DFT results

According to PBEsol, rhombohedral barium titanate (-4.5% uniaxial strain along [0001], other dimensions held) has a computed band gap of 1.9 eV. Experimentally, unstrained BaTiO3 (tetragonal, P4mm) has a band gap of 3.3 eV.
According to rev-vdW-DF2, Zn3CSe (R32) has a computed direct gap E_g,dir of 1.025 eV.